Simulation summary

A Vac_Bi (q = 0) center in BiSc₄As₂ [No. 11] (28-atom host supercell, chemical potentials taken from the elemental phases) was studied in DFT (r2SCAN), where its formation energy equals 3.32 eV.
a ZnSrSb₂(100) slab [No. 139] (thickness t = 4.4 Å) was studied in DFT (r2SCAN), where its γ_surf equals 0.46 J m⁻².
Cu₂YSi₂ [No. 69] was studied in LAK, where its DOS within ~0.4 eV of EF equals 0.210 states/eV per atom.
a clinopyroxene cobalt metagermanate(001) slab (thickness t = 4.9 Å) was studied in r2SCAN+rVV10, where its maximum site-projected spin moment equals 2.556 Bohr magnetons.
A Se_Br center (3-fold site) in Ba₄SbBr₅ [No. 12] (1 out of 15) was studied in DFT-PBEsol, where its total spin magnetic moment of the cell equals 1 Bohr magnetons and its maximum site-projected spin moment equals 0.250 Bohr magnetons.
A Lu_Sc center in Heusler SnCo₂Sc (1 out of 8) was studied in DFT-PBEsol, where its DOS within ~0.4 eV of EF equals 0.558 states/eV per atom, its spin polarization near the Fermi level equals 29.85 %, its total spin magnetic moment of the cell equals 8.264 Bohr magnetons and its maximum site-projected spin moment equals 0.620 Bohr magnetons.
ReTa₂S₅Se [No. 8] was studied in HSE06+D3(BJ), where its DOS within ~0.4 eV of EF equals 0.319 states/eV per atom.
Within r2SCAN+D3(BJ)-ATM, a Nb_Si center (site 2 of 3) in moissanite-6H (silicon carbide) (1 out of 24) is found to have a computed largest spacing between adjacent energy levels near the Fermi level of 1.915 eV and a computed gap between the highest occupied and lowest unoccupied levels of 0.000 eV. Experimentally, undoped SiC (6H, P63mc) has a band gap of 3.03 eV (300 K).
Within rev-vdW-DF2, a Ge₆TeSe₅(010) slab [No. 8] (thickness t = 11.9 Å) is found to have an ionisation energy of 5.14 eV.
Within DFT (r2SCAN), a P_Ge center in MgSrGe [No. 62] (1 out of 8) (remark: doubtful: the moment doesn't fit the electron count, so bands are partly filled on this k-mesh) is found to have a total spin magnetic moment of the cell of 0.784 Bohr magnetons and a maximum site-projected spin moment of 0.060 Bohr magnetons.
A Vac_Rh (q = 0) center (11-fold site) in Rh₆HfSiP₃ [No. 174] (cell size N_atoms = 33) was studied in MS-B86bl, where its DOS within ~0.4 eV of EF equals 0.446 states/eV per atom.
Within DFT (r2SCAN), AlCo₂Si₂ [No. 164] is found to have a DOS within ~0.4 eV of EF of 0.335 states/eV per atom.
Within hybrid DFT (HSE06), a Bi_Zn center (site 3 of 4) in Zn₄BeTe₅ [No. 160] (1 out of 16) is found to have a computed gap between the highest occupied and lowest unoccupied levels of 0.050 eV and a maximum site-projected spin moment of 0.342 Bohr magnetons.
Within r2SCAN+D3(BJ), a sheet of PtSe2 [R-3m] (2 layers) is found to have an ionisation energy of 5.50 eV.
Within DFT-PBEsol, α′-InAg₃ [No. 221] (remark: doubtful) is found to have a DOS within ~0.4 eV of EF of 0.314 states/eV per atom.
Within DFT (LDA), the (001) surface of K2NiF4-type potassium tetrafluorocobaltate(II) (thickness t = 13.0 Å) is found to have a DOS within ~0.2 eV of EF of 0.645 states/eV per atom, a spin polarization near the Fermi level of -97.73 % and a maximum site-projected spin moment of 2.628 Bohr magnetons.
FeLa [No. 166] was studied in DFT (r2SCAN) (remark: doubtful: it relaxed to a cell whose proportions differ from the given one's by over 8%), where its bulk modulus equals 19 GPa.
Mo₄As₅P [No. 8] was studied in DFT (r2SCAN), where its formation energy from the elements equals -0.29 eV per atom.
Zr₃HfSi₈ [No. 8] was studied in DFT (r2SCAN), where its mass density equals 5.639 g/cc, its mean nearest-neighbor separation equals 2.564 Å, its lattice constant a equals 7.361 Å, its unit-cell edge length b equals 7.323 Å, its cell length c equals 7.621 Å and its β (conventional cell) equals 104.0 deg.
An Al_Zn center in ZnCd₂MgTe₄ [No. 6] (1 out of 4) was studied in DFT (r2SCAN) (remark: doubtful), where its substitution energy equals 1.14 eV.
Ga₃Co₂Ti₃ [No. 189] was studied in hybrid DFT (HSE06), where its computed bandgap equals 0.00 eV.
A (110)-cut slab of AgAuScY (thickness: approx. 10 Å) was studied in DFT (LDA), where its DOS within ~0.2 eV of EF equals 0.913 states/eV per atom.
Within rev-vdW-DF2, an In_Sn center (site 3 of 3) in Sn₅Se₆ [No. 12] (x_In = 5%) is found to have a DOS within ~0.4 eV of EF of 0.439 states/eV per atom.
Within DFT (r2SCAN), a Cr_Fe center in FeNbB₄ [No. 191] (1 out of 4) (remark: doubtful: it relaxed to a cell whose proportions differ from the given one's by over 8%) is found to have a substitution energy of -1.93 eV.